Simulation summary

When CoCp(CO)2 adsorbed on bare NiAl(110) (coverage 1.08 per nm², intact) is calculated with rev-vdW-DF2, the shortest C(adsorbate)-Ni(surface) bond length is 1.89 angstrom. We ran rev-vdW-DF2 on CH3C(CH)CH3 adsorbed on the Ni(111) surface and found that its shortest adsorbate-to-substrate C–Ni bond distance is 1.90 angstrom, its shortest adsorbate-to-substrate H–Ni bond distance is 1.72 angstrom, its adsorbate C–H bond length is 1.17 angstrom and its longest C-C bond length in the adsorbate is 1.51 angstrom.